DFT results

## Ag at an Pd site in a-Pd80Si20, averaged over sites
RPBE on r2SCAN geometries results
remark: not checked against measurements; a learned potential made the glass; only 2 sites gave a value; sites were chosen for an easy hop of the host's atom
migration energy for exchange with a neighbouring Pd vacancy: 0.21 eV